Calculated properties

SrPtP [P2₁3] by r2SCAN, from the Fermi surface => average plasma frequency 1.38 eV